First-principles data

Task: estimate the PBEsol result for the orthorhombic Ge2LaPd (001) surface [Cmcm] (4.4 Å thick film).
Answer: surface energy γ 1.17 J m-2

Task: estimate the r²SCAN result for the tetragonal Au2CuTa (110) surface [P4/mmm] (4.1 Å thick film).
Answer: surface energy γ 1.64 J m-2